Calculated properties

Within GFN1-xTB (tight binding), W4SSe7 (P3m1) (ε_biax = -2% in the (0001) plane) is found to have a mean atomic volume of 18.0 Å³/atom.
Ca2NCl (calcium nitride chloride) (R-3m) (-3% [0001] uniaxial strain, lateral dimensions fixed) was studied in DFT (PBEsol), where its elastic strain energy equals 6.064 meV atom⁻¹ and its uniaxial tensile stress (negative in compression) equals -3.570 GPa.
Ge3Si5 (Amm2) (ε_biax = +3% in the (001) plane) was studied in Tersoff (force field), where its elastic strain energy equals 16.70 meV atom⁻¹ and its mean in-plane stress σ_∥ (positive = tensile) equals 4.136 GPa.
Cu2NCl (C2) was studied in DFT (PBE), where its mean atomic volume equals 14.8 Å³/atom.